Simulation summary

1. Co-Pt-Zn compound CoPt$_{2}$Zn (P4mm): DFT-PBEsol density 15.91 g/cm³, mean distance to the nearest neighbour 2.571 Å, lattice constant a 2.735 Å, lattice constant c 7.179 Å, mean distance from the Pt site to its 12 nearest neighbours 2.719 Å
2. silver aluminum titanium selenide AgAlTiSe$_{4}$ (I-4), at the lattice parameters of AgAlSnSe$_{4}$: SCAN+rVV10 mean electron effective mass 1.02 m_e
3. Ag$_{2}$SiTe$_{3}$ (Imm2): PET-MAD-S 1.6 (machine-learned potential) lowest optical phonon at the zone centre (negative if imaginary) 30.86 cm⁻¹
4. C$_{7}$H$_{10}$NO$_{5}$P (P-1): optB88-vdW calculated smallest direct gap 3.640 eV